Mg₅Zn₃ (P6₃/mcm), point defect Ni_Zn, 1 out of 12
functional: SevenNet-l3i5 (machine-learned potential)
substitution energy: -0.27 eV

La5CoSn (P4/mmm), Rh substituting for Co, 1 in 4
functional: vdW-DF-C09
remark: doubtful: it includes the strain energy of another functional's geometry
substitution energy: -1.39 eV

PdAl3 (Pnma), Ga substituting for Al (9-fold site), 1 in 24
functional: PET-MAD-S 1.6 (machine-learned potential)
substitution energy: 0.18 eV

GeSi₇C₇Sn (P3m1), point defect Ga_Si (site 4 of 7), 1 out of 21
functional: LDA
remark: doubtful: it includes the strain energy of another functional's geometry
substitution energy: -0.57 eV

Hf2VCN2 (P3m1), Ta substituting for Hf (next to 6 N), 1 in 8
functional: HSE
remark: doubtful: it includes the strain energy of another functional's geometry
substitution energy: 1.49 eV

C54 TiSi2 (Fddd), Ni substituting for Ti, 1 in 12
functional: LDA
remark: doubtful: it includes the strain energy of another functional's geometry
substitution energy: 2.20 eV

Pb₆Se₅Te (Pmmm), point defect S_Se (site 2 of 3), 1 out of 20
functional: HSE
substitution energy: 0.17 eV

Ga8Te5S3 (P3m1), N substituting for S (site 2 of 3), 1 in 9
functional: rVV10
substitution energy: 2.77 eV

Ba₂ScBiO₆ (Fm-3m), point defect Sn_Bi, 1 out of 4
functional: SevenNet-0 (machine-learned potential)
substitution energy: -1.40 eV

Hf₂ZrCN₂ (C2/m), point defect O_N, 1 out of 10
functional: r²SCAN
substitution energy: -1.42 eV

WSi4C5 (P3m1), B substituting for Si (site 2 of 4), 1 in 16
functional: HSE
remark: doubtful: it includes the strain energy of another functional's geometry
substitution energy: 2.02 eV

Ba₂Ga₃Al₄Ge (P-4m2), point defect Bi_Ge, 1 out of 4
functional: r²SCAN
substitution energy: 0.65 eV

Li₅HF₄ (R-3m), point defect Pd_Li (site 2 of 3), 1 out of 20
functional: r²SCAN
substitution energy: 2.97 eV

Ag₃PS₄ (Pmn2₁), point defect Nb_Ag (site 1 of 2), 1 out of 12
functional: HSE
substitution energy: 0.79 eV

Cs₄HClBr₂ (P2/m), point defect Te_Br (site 2 of 2), 1 out of 8
functional: HSE
substitution energy: 2.97 eV

Ti₃Nb₁₃ (Amm2), point defect Hf_Ti (next to 12 Nb and 2 Ti), 1 out of 6
functional: SOGGA
remark: doubtful: it includes the strain energy of another functional's geometry
substitution energy: 0.14 eV